First-principles data

HSE06 on r2SCAN geometries run on a-InGaZnO₄ at a low density of 4.75 g/cm³, O atom (bonded to 1 In, 1 Ga and 2 Zn; 3.78 Å from the defect) at an O vacancy holding one H (charge -1; as H on metal; the missing O was bonded to 2 In, 1 Ga and 1 Zn; nearest metals Zn at 2.1 Å, Ga at 2.2 Å, In at 2.6 Å, Ga at 3.2 Å and In at 3.2 Å) (remark: such values missed their lab check; a learned potential made the glass; it may ionize in a larger cell; metals trap two of the electrons, and in HSE06 such forms are almost never as stable as charge +1; includes a lasting rearrangement of the glass) finished: quadrupole coupling C_Q of ¹⁷O = -3.40 MHz